| compound | case | theory | remark | out-of-plane IR intensity per cell [km/mol] |
|---|---|---|---|---|
| α-cristobalite SiO2(101) with 4.9 single silanols per nm² | band of the O-H stretch of weakly hydrogen-bonded OH bonded to Si (one mode per cell) at the reacting site before the step O-MoOCl3* + H2S → O-MoOCl2(SH)* + HCl (earlier: MoOCl4 binds at O-H and loses Cl as HCl), 1.6 nm² cell | r2SCAN+rVV10 | not checked against measurements | 42 |